(1 1 0)-oriented AlAs surface, 8.1 Å film by MACE-MPA-0 (machine-learned potential) -> surface energy γ 0.65 J/m2
(0 0 1)-oriented HfSnSe4 surface (I41/a, #88), 10.3 Å film by DFT-PBEsol -> surface energy γ 0.49 J/m2
(10-10)-oriented PtTe2 surface (P-3m1, #164), 10.5 Å film by DFT-PBE -> surface energy γ 0.50 J/m2
Ru2PtNi2Al5 (P4/mmm), (110) surface, 6.4 Å film by PET-OMat-S (machine-learned potential) -> surface energy γ 1.62 J/m2
In4AlP3As2 (R3m), (11-20) surface, 6.3 Å film by PET-OMAD-S+D3(BJ) (machine-learned potential) -> surface energy γ 0.95 J/m2
(11-20)-oriented TaC surface (P63mc, #186), 6.9 Å film by DFT-PBE -> surface energy γ 2.16 J/m2; vs measured: TaC (phase not stated): mean surface energy 1.29 J/m² (1373 K)
(0 0 1)-oriented MnP-type PtGe surface (Pnma, #62), 6.2 Å film by SCAN (remark: doubtful: it includes the strain energy of another functional's geometry) -> surface energy γ 1.21 J/m2
(1 0 0)-oriented Ag2NiSn surface (Pmn21, #31), 4.6 Å film by SevenNet-l3i5 (machine-learned potential) -> surface energy γ 0.77 J/m2
(1 1 0)-oriented GaAs surface, 10.2 Å film by DFT-PBE -> surface energy γ 0.57 J/m2; vs measured: surface energy 0.76 J/m² (single crystal, (110) face, double cantilever beam)
(1 1 0)-oriented CsCl-type CoAl surface, 8.0 Å film by DFT-r2SCAN (remark: doubtful: it includes the strain energy of another functional's geometry) -> surface energy γ 2.48 J/m2
(11-20)-oriented Ga2GeTe surface (R3m, #160), 4.2 Å film by r2SCAN+D3(BJ) (remark: doubtful: it includes the strain energy of another functional's geometry) -> surface energy γ 0.55 J/m2
(1 0 0)-oriented PtPdSi surface (I-4m2, #119), 6.1 Å film by MACE-MPA-0 (machine-learned potential) (remark: doubtful) -> surface energy γ 1.29 J/m2
(11-20)-oriented Ta2BP surface (R-3m, #166), 5.0 Å film by SevenNet-0 (machine-learned potential) -> surface energy γ 2.56 J/m2
(1 1 0)-oriented MoGeSi surface (I4mm, #107), 7.0 Å film by PET-OMat-S (machine-learned potential) -> surface energy γ 1.70 J/m2
(1 0 0)-oriented MnCoSi surface (Pnma, #62), 11.2 Å film by DFT-PBEsol -> surface energy γ 2.57 J/m2
(0 1 0)-oriented V2TaMoC4 surface (C2/m, #12), 4.5 Å film by DFT-r2SCAN -> surface energy γ 3.22 J/m2
(0001)-oriented hexagonal Na3P surface (P63/mmc, #194), 17.5 Å film by DFT (LDA) -> surface energy γ 0.44 J/m2
(1 0 0)-oriented AgCuNiSn surface (Pmn21, #31), 4.3 Å film by SevenNet-l3i5 (machine-learned potential) -> surface energy γ 0.95 J/m2
(11-20)-oriented WC-type NbN surface (P-6m2, #187), 8.8 Å film by SevenNet-0 (machine-learned potential) -> surface energy γ 2.10 J/m2
(0 0 1)-oriented B1 NbC surface, 6.7 Å film by DFT-r2SCAN -> surface energy γ 1.55 J/m2; vs measured: NbC (Fm-3m): mean surface energy 2.35 J/m²
(0 0 1)-oriented rock salt HfN surface, 9.1 Å film by DFT-PBE -> surface energy γ 1.54 J/m2
(1 1 0)-oriented ordered NiGe0.5Si0.5 surface (Pmm2, #25), 9.0 Å film by PET-OMat-S (machine-learned potential) -> surface energy γ 0.80 J/m2
SnSiO4 (I-4), (100) surface, 10.5 Å film by DFT-PBE -> surface energy γ 0.71 J/m2
(0 1 0)-oriented In3P2As surface (Imm2, #44), 6.3 Å film by PW91 (remark: doubtful: it includes the strain energy of another functional's geometry) -> surface energy γ 0.66 J/m2
(1 0 0)-oriented rutile SnO2 surface, 7.2 Å film by PW91 -> surface energy γ 1.09 J/m2
(0 1 0)-oriented Cd2SiO4 surface (Pbam, #55), 14.6 Å film by MACE-MPA-0 (machine-learned potential) -> surface energy γ 1.12 J/m2
(11-20)-oriented Pb3Si5 surface (R3m, #160), 10.7 Å film by DFT-PBE -> surface energy γ 0.58 J/m2
orthorhombic Sr2Si (Pnma), (010) surface, 7.7 Å film by PBE+D3(BJ) -> surface energy γ 0.92 J/m2
(11-20)-oriented MgCd2ZnS4 surface (P3m1, #156), 10.0 Å film by DFT-PBEsol -> surface energy γ 0.41 J/m2
ZnTe (F-43m), (110) surface, 10.6 Å film by DFT-PBE (remark: doubtful: it includes the strain energy of another functional's geometry) -> surface energy γ 0.29 J/m2; vs measured: surface energy 0.56 J/m² ((110) face, fracture energy, fracture experiments)
(1 0 0)-oriented ordered PdGe0.5Si0.5 surface (P21, #4), 14.8 Å film by DFT-PBE (remark: doubtful: it includes the strain energy of another functional's geometry) -> surface energy γ 0.56 J/m2
(1 0 0)-oriented Co2NiSi6 surface (Immm, #71), 7.6 Å film by DFT-PBE -> surface energy γ 1.59 J/m2